DFT results

Task: estimate the rev-vdW-DF2 result for Rh in place of one Pt atom in the top plane of the Pt(111) surface.
Answer: height of Rh above the clean surface's top atoms -0.09 Å, displacement of Rh from the lattice site 0.09 Å, distance from Rh to the nearest Pt 2.74 Å, Bader charge of Rh 0.21 e and largest displacement of a host atom 0.02 Å

Q: What does rev-vdW-DF2 give for Rh_Ru in Ru(0001) (site depth 2.1 Å)?
A: The height of Rh above the clean surface's top atoms is -2.07 Å, the displacement of Rh from the lattice site is 0.01 Å, the distance from Rh to the nearest Ru is 2.61 Å, the Bader charge of Rh is -0.15 e and the largest displacement of a host atom is 0.02 Å.

Q: What does rev-vdW-DF2 give for one Rh dopant at a first-layer Pd lattice site of the Pd(100) slab?
A: The height of Rh above the clean surface's top atoms is -0.15 Å, the displacement of Rh from the lattice site is 0.15 Å, the distance from Rh to the nearest Pd is 2.65 Å, the Bader charge of Rh is 0.07 e and the largest displacement of a host atom is 0.06 Å.